r²SCAN gives BiNaCsF6 (P-31c) a computed minimum direct energy gap of 0.70 eV and a computed electronic band gap E_g with SOC included of 0.63 eV.